Simulation summary

## SiGe [Cm], at 1.5 GPa
GFN1-xTB (tight binding) results
softest optical mode frequency at q = 0 (negative if unstable): 73.99 cm⁻¹